DFT results

* clean Si(001)-2×1 with rebonded SB steps, reaction Si2H6(g) → Si2H5* + H* (dissociative adsorption) at two neighbouring rebonded atoms at a step's foot (bare Si and bare Si), 4.73 nm² cell: rev-vdW-DF2//r2SCAN+rVV10 (remark: not checked against measurements; other bonds change too; the steps were kept buckled, though a level form with spins is lower in some methods) adsorption energy before reaction (negative if bound) -0.68 eV